First-principles data

Within r2SCAN, Fr₂Si₄O₉ [P6₃/m] is found to have a crystal density of 5.70 g cm⁻³ and an E_compound − E_competing phases of 44 meV atom⁻¹.

Within r2SCAN, CaGe₂S₅(0 0 1) surface [Cmce] is found to have a valence band maximum below the vacuum level of 6.7 eV.